We ran DFT-PBEsol on Y2FeNi (P4/mmm) and found that its DOS near E<sub>F</sub> (about ±0.4 eV) is 1.035 states/eV per atom, its electron spin polarization in an energy window around E<sub>F</sub> is -42.76 %, its highest Γ-point phonon frequency of the simulation cell is 190.1 1/cm and its maximum atom-resolved spin moment is 1.694 μB.